First-principles data

Formula; Case; Method; Remark; First-neighbour distance of the La atom [Å]
an extra La atom in amorphous Al3O3N; charge +1, mean over cells' lowest sites; r2SCAN; "this method missed its lab check; a learned potential made the glass"; 2.28